Computed values

When Ge on Hf's site near the interface of monoclinic HfO2(001) on amorphous SiO2 (0.5 Å into the monoclinic HfO2 from interface 2, at a site bonded to 7 O) is calculated with HISS (remark: one site in one model; involves a charge at which the stack's own anions bond to each other; the same calculation in HSE06 missed its lab check), the (+2/0) charge transition level above the VBM of monoclinic HfO$_2$ is 1.73 eV.